{"compound": "bare Ag(111) substrate", "system": "ordered monolayer of the alcohol C4H10O (R-OH → RO* + ½ H2, R = butyl), 5.56 molecules per nm², 2 per cell", "method": "BEEF-vdW on rev-vdW-DF2 geometries", "remark": "this kind of calculation missed its lab check; such changes were mostly too negative", "overlayer-induced change in work function ΔW [eV]": -0.47}
{"compound": "F-43m GaSb host with germanium incorporated at 1.56% of the gallium lattice positions (2.7×10²⁰ cm⁻³)", "system": "periodic array of neutral dopants, at the undoped r2SCAN+rVV10 lattice, no spin-orbit coupling", "method": "TASK on r2SCAN geometries", "remark": "the same calculation in HSE06 missed its lab check; the sampled k-points may miss some valleys", "increase in the optical gap ΔEg,opt (undoped host, equal electron density in jellium) [eV]": 0.459, "m*_opt (undoped host + jellium, same electron concentration) [m_e]": 0.159, "unscreened ħω_p (undoped host, same electron count, jellium background) [eV]": 1.54}
{"compound": "formation of W* and Cl* from WCl* on Si-terminated tetragonal WSi2(112) precovered with 14.5 × 10¹⁴ O atoms/cm²", "system": "1.24 nm² cell", "method": "harmonic transition-state theory on RPBE//rev-vdW-DF2", "remark": "the surface itself rearranges; the layer rearranges into a higher form than its reference, and a lower one may exist; an adsorbed state may be short-lived; the layer has a lower arrangement that the search missed; the barrier may be too high, as the path starts above the reactants' lowest state; may include a further rebuilding of the surface; no saddle, and the path may rise further", "log10 of the site-normalized backward rate constant in s⁻¹ at unit coverages, 300 °C": -5.5}
{"compound": "transition state of the gas-phase abstraction Rh(EtCp)(CO)2 + OH → Rh(cyclo[C(CH2CH2)CHCHCHCH])(CO)2 + H2O", "system": "doublet path", "method": "ωB97X-D3(BJ)", "imag. freq. (abs. value) [cm⁻¹]": 1147, "Hirshfeld partial charge summed over the first reactant's atoms [e]": 0.16, "spin density summed over the first reactant's atoms": 0.40}
{"compound": "solution-phase reaction NH2OH + SiH(GeH3)3 → Si(GeH3)3(ONH2) + H2 (solvent: water)", "system": "undissociated molecules at 1 mol/L in pure water, no explicit solvent", "method": "r2SCAN-D4/SMD//B3LYP-D4", "remark": "checked against only a few measurements", "free-energy change ΔG from reactants to products at 25 °C [kJ mol⁻¹]": -36.9}
{"compound": "α-Al2O3", "space_group": "R-3c", "system": "Cr on Al's site, charge +1, spin 1, about C1 symmetry, nucleus: Cr with 6 O at 1.84 to 1.96 Å, part of the defect and with the most spin", "method": "DFT-HSE06", "Voronoi spin population of the atom [electrons]": 1.950, "l = 0 projected spin population in the atom's PAW sphere [electrons]": 0.016, "p-orbital spin population in the atom's PAW sphere [electrons]": 0.023, "atomic d spin population ρd (PAW sphere) [electrons]": 1.938}
{"compound": "the reaction Pt(CH3)3Cp(g) + 71/4 O3(g) → Pt(s) + 8 CO2(g) + 21/4 H2(g) + 71/4 O2(g) + 7/4 H2O(g)", "method": "r2SCAN+rVV10//rev-vdW-DF2", "remark": "this method missed its lab check, putting depositions too far uphill", "electronic energy change of the reaction, ΔE [eV]": -67.80, "reaction Gibbs energy at 200 °C with all gaseous species at partial pressures of 1 bar [eV]": -77.22, "reaction Gibbs energy at 300 °C with all gaseous species at partial pressures of 1 bar [eV]": -79.06, "reaction Gibbs energy at 400 °C with all gaseous species at partial pressures of 1 bar [eV]": -80.88}
{"compound": "Ti replacing Ru at the coincidence heterointerface of RuAl(110) and the N-terminated (111) face of TiN", "system": "one solute atom per 1.64 nm², matched at 13:21 surface cells, rotated by 11.3°, TiN strained by 1.7% and -1.2%", "method": "DFT-r2SCAN", "remark": "not checked against measurements; an idealized interface, with no sites tried inside the TiN; the host has moments that may be an artifact", "bulk-to-free-surface segregation energy of a substitutional solute, bulk RuAl to RuAl fracture surface (negative ⇒ segregation favoured) [eV]": -0.91}